First-principles data

* Nb3TaCN3 (space group P3m1, No. 156): r2SCAN mean density of states in a window of roughly ±0.2 eV centred on EF 0.303 states/eV per atom
* CuTi5 (space group Cmmm, No. 65): r2SCAN mean density of states in a window of roughly ±0.2 eV centred on EF 1.405 states/eV per atom